Computed values

RbAuTe (space group Pmma)
functional: r2SCAN
band edge's slope at 300 K (conduction edge at a fixed lattice): -0.11 meV/K
band edge's zero point shift (conduction edge at a fixed lattice): -19 meV
band edge's shift at 300 K (conduction edge at a fixed lattice): -44 meV